r²SCAN+rVV10 predicts that an m-HfO2 (-111) slab in vacuum (P21/c, 6 cation layers) (clean surfaces, 2 Nd substituting for Hf and 1 O vacancy per 44 Å² cell, dopants in the subsurface (second) cation layer) (remark: not checked against measurements) has a solution energy (taking up hexagonal Nd2O3 and giving off monoclinic HfO2) of 0.660 eV per Nd and a change in vacuum-level offset upon doping (face nearer the dopants minus far face) of 0.08 eV.